{"formula": "CoNi4 (110)", "sg": "I4/m, No. 87", "case": "7.8 Å thick film", "xc": "HISS", "remark": "doubtful: the cells may be in different spin or electronic states, so their differences needn't come from the stated change", "work function [eV]": 3.93}
{"formula": "NiFe", "case": "(110)-oriented film, film thickness ~9 Å, {100}-oriented with respect to the parent cubic axes, Ru in place of the outermost Fe", "xc": "vdW-DF-cx", "work function [eV]": 4.83}
{"formula": "HfTi2N (100)", "sg": "Cmmm, No. 65", "case": "4.6 Å thick film", "xc": "r2SCAN+SOC", "work function [eV]": 4.15}
{"formula": "Nb2Mo3 (110)", "sg": "P4/mmm, No. 123", "case": "4.5 Å thick film", "xc": "HSE06", "work function [eV]": 4.42}
{"formula": "ZrCuGa (11-20)", "sg": "P-6m2, No. 187", "case": "10.4 Å thick film", "xc": "LDA", "work function [eV]": 4.26}
{"formula": "FeCu8 (100)", "sg": "I4/mmm, No. 139", "case": "7.6 Å thick film", "xc": "r²SCAN", "remark": "not the ground state", "work function [eV]": 4.51}
{"formula": "molybdenum hemicarbide (010)", "sg": "Pnnm, No. 58", "case": "10.4 Å thick film", "xc": "r²SCAN", "work function [eV]": 3.74, "measured": "Mo2C (phase not stated): work function = 4.74 eV"}
{"formula": "GaAl2PAs2 (001)", "sg": "Immm, No. 71", "case": "17.0 Å thick film", "xc": "r2SCAN+D3(BJ)", "work function [eV]": 4.76}
{"formula": "Ag7Cu2 (100)", "sg": "P-1, No. 2", "case": "9.3 Å thick film", "xc": "mTASK", "remark": "doubtful", "work function [eV]": 3.46}
{"formula": "Zr2Nb", "case": "(100) film, about 8 Å thick", "xc": "PBEsol", "work function [eV]": 3.40}
{"formula": "PdAuSb2 (10-10)", "sg": "P-3m1, No. 164", "case": "11.1 Å thick film", "xc": "MS-B86bl", "work function [eV]": 4.46}
{"formula": "AgBrCl", "sg": "P21/m, No. 11", "case": "ultrathin sheet, number of layers: 2", "xc": "r2SCAN+D4", "work function [eV]": 6.73}
{"formula": "D019 WIr3 (10-10)", "sg": "P63/mmc, No. 194", "case": "4.8 Å thick film", "xc": "r2SCAN+D3(BJ)-ATM", "work function [eV]": 5.01}
{"formula": "MgSc3In2 (10-10)", "sg": "P-3m1, No. 164", "case": "4.3 Å thick film", "xc": "r²SCAN", "work function [eV]": 3.67}
{"formula": "TaWO4", "sg": "Cm, No. 8", "case": "ultrathin sheet, number of layers: 2", "xc": "r²SCAN", "work function [eV]": 7.32}
{"formula": "zirconium monotelluride", "case": "(110)-oriented film, ~10 Å thick", "xc": "HISS", "remark": "doubtful: this k-mesh is coarse for a metal", "work function [eV]": 3.73}
{"formula": "Ta5Mo2", "sg": "R-3m", "case": "(0001) surface, 19.5 Å film", "xc": "HSE06", "work function [eV]": 3.54}
{"formula": "ScTiO (110)", "sg": "P4/nmm, No. 129", "case": "6.6 Å thick film", "xc": "r²SCAN", "work function [eV]": 3.17}
{"formula": "Ca3CuIn3Si2 (10-10)", "sg": "P-62m, No. 189", "case": "6.2 Å thick film", "xc": "HSE06", "work function [eV]": 3.54}
{"formula": "Pd3Au4 (010)", "sg": "Immm, No. 71", "case": "5.9 Å thick film", "xc": "PBEsol", "work function [eV]": 5.27}
{"formula": "ScMoO2 (11-20)", "sg": "R-3m, No. 166", "case": "10.6 Å thick film", "xc": "r²SCAN", "work function [eV]": 2.15}
{"formula": "FeAlGe (001)", "sg": "P4/nmm, No. 129", "case": "21.9 Å thick film", "xc": "PBEsol", "work function [eV]": 4.19}
{"formula": "V7W2Mo2 (001)", "sg": "C2/m, No. 12", "case": "17.1 Å thick film", "xc": "HSE06", "work function [eV]": 4.15}
{"formula": "TaCrAlC", "case": "(10-10) film, about 8 Å thick (on the ordered crystal's own axes), with Ti for the outermost Al", "xc": "r²SCAN", "remark": "doubtful", "work function [eV]": 3.97}